methylated amorphous SiO2 (a model of SiOCH), with 2.8 Si-CH3 and 1.4 OH per nm², reaction [C4H6O2]H* + RuO4 → [C4H6O2]ORuO2(OH)* at a full inhibitor layer of butanoic acid (bound by nPrCOOH + OH* → C4H7O2* + H2O; 0.7 per nm²), 1.45 nm² cell, gas at 10 Pa by transition-state theory on ωB97M-V//r2SCAN+rVV10 (remark: not checked against measurements; its electronic state is in doubt; one patch of a glass that a learned potential made; the slab may have a lower form; with estimated vibrations) => kB T² d ln k/dT for the reaction from the adsorbed state at 250 °C 0.98 eV, log10 of the forward rate constant from the adsorbed state (s⁻¹) at 250 °C 2.7, lg(k_rev/s⁻¹), T = 250 °C -13.1, log10 of forward reaction events per site per second at 250 °C, disregarding the reverse reaction -5.4